DFT results

W(CO)6 adsorbed on bare NiAl(110), coverage 1.08 per nm², intact | r2SCAN+rVV10 (remark: at best metastable, as a reacted form is lower in r2SCAN+rVV10) | shortest O(adsorbate)-Al(surface) bond length: 1.96 angstrom | shortest C(adsorbate)-Ni(surface) bond length: 1.82 angstrom | largest Δr(W–C) upon adsorption: 0.150 angstrom | largest Δr(C–O) upon adsorption: 0.101 angstrom